crystal	symmetry	system	functional	remark	result
the gas-phase dissociative electron attachment e⁻ + Hnacnac → CH3NHCCHC(CH3)NCH3 + CH3⁻	-	parent molecule: N,N'-dimethyl-2,4-pentanediimine (enamine)	B2GP-PLYP-D3(BJ)//ωB97X-D3(BJ)	not checked against measurements	thermochemical threshold at 0 K 4.28 eV
Sc/F co-substituted polar orthorhombic HfO2, Sc at 3.12% of the cation sublattice and F at 1.56% of the anion sublattice	-	zero external stress, one special quasi-random Hf31ScO63F cell, domain-wall-free switching with interchange of the spacer and polar layers	r2SCAN+rVV10	not checked against measurements	energy of the switched state referenced to the as-built state, dopants staying on the same sites 16.3 meV per formula unit; P_s along c (ΔP/2) 52.8 μC/cm2
yttrium monosilicide	#63	O_i	LAK + defect scattering theory	not checked against measurements	orientationally averaged specific residual resistivity (dilute limit) 33.5 μΩ cm per at.%
chlorine substituting for oxygen in amorphous indium gallium zinc oxide (In:Ga:Zn = 1:3:6)	-	4-fold O site, pre-defect Zn–O distances 1.93/1.98/2.00/2.11 Å	HISS	a learned potential made the glass; not checked against measurements; one site in one model	ΔE_rxn of O vacancy filling (½Cl2 reference, charge 0 → +1, E_F = E_C, negative when favored) -2.40 eV; ΔE_rxn of O vacancy filling (½Cl2 reference, charge +2 → +1, E_F = E_C, negative when favored) -4.19 eV
neutral B atom interacting with a neutral Br atom in vacuum	-	lowest electronic state obtained, classical binary collision, repulsive part of the potential only, energy in the centre-of-mass frame	scalar-relativistic LDA	not checked against measurements	momentum-transfer cross section at 100 eV 2.32 Å²; momentum-transfer cross section at 300 eV 1.24 Å²; momentum-transfer cross section at 1000 eV 0.549 Å²; momentum-transfer cross section at 3000 eV 0.220 Å²
MgO	Fm-3m	interstitial Li, in the growth that favours it most, with chemical potentials relative to the elements of -0.04 eV for Li	r2SCAN with HSE06 band edges + a hydrogenic model with r2SCAN's band mass	a lower state may be missing; not checked against measurements	formation energy at the VBM for charge state 0 5.21 eV
CH4 adsorbed on Al-terminated Al3Ta(110)	-	-	optB88-vdW//rev-vdW-DF2	the same calculation in rev-vdW-DF2 missed its lab check	ΔE_ads (negative for stable adsorption) -0.17 eV
gas-phase reaction e + PbH2 → PbH + H⁺ + 2e	-	-	ωB97M-V//ωB97X-D3(BJ)	not checked against measurements	thermochemical threshold at 0 K 15.62 eV